{"formula": "2H-MoS₂:N (P63/mmc, [N] = 5.8×10²⁰ cm⁻³, 1.56% of S sites)", "case": "layered crystal in bulk form, neutral dopant superlattice, r2SCAN+rVV10 cell parameters of the undoped host, SOC excluded", "xc": "TASK on r²SCAN+rVV10 geometries", "remark": "the same calculation in HSE06 missed its lab check; the mass is rough, as the band is strongly mixed", "hole Drude effective mass [m_e]": 0.969, "ħω_p [eV]": 0.906}